Simulation summary

When MgZn2Ga5 (Immm) is calculated with r2SCAN, the plasma frequency is 6.56 eV, the rms Fermi velocity is 10.2 ×10⁵ m/s, the resistivity times mean free path is 12.4 ×10⁻¹⁶ Ω m², the lowest plasma frequency is 5.97 eV, the highest plasma frequency is 7.09 eV and the resistivity times mean free path along best axis is 11.4 ×10⁻¹⁶ Ω m².